Computed values

Within PBEsol, the (110) surface of NaRaIrH6 (F-43m) (8.4 Å film) (remark: doubtful: the cells may differ in a second way, such as a distortion that only some of them made, so their differences needn't come from the stated change) is found to have a valence band maximum below the vacuum level of 4.62 eV.

Within r2SCAN, the (001) surface of strontium copper sulfide SrCuS₂ (Cmcm) (thickness t = 4.5 Å) is found to have a valence band maximum below the vacuum level of 5.16 eV.

The (001) surface of Sn2GeSi (P21/m) (20.9 Å film, hydrogen-capped) was studied in PBEsol+D3(BJ), where its valence band maximum below the vacuum level equals 4.21 eV.

Within WC, the (100) surface of magnesium lead selenide MgPbSe₂ (C2/m) (thickness t = 10.1 Å) is found to have a valence band maximum below the vacuum level of 4.01 eV.

CdSnGe₂O₆(001) surface (C2/c) (thickness t = 7.9 Å) was studied in HISS, where its valence band maximum below the vacuum level equals 6.11 eV.

The (010) surface of yttrium scandium telluride YScTe₃ (P2₁/m) (thickness t = 6.3 Å) was studied in optPBE-vdW, where its valence band maximum below the vacuum level equals 5.27 eV.

Within r2SCAN+rVV10, the (110) surface of BeCdO2 (I-42d) (9.8 Å film) is found to have a valence band maximum below the vacuum level of 6.08 eV.

Ge₃SeTe₂(112̄0) surface (P3m1) (thickness t = 10.2 Å) was studied in PBEsol, where its valence band maximum below the vacuum level equals 4.71 eV.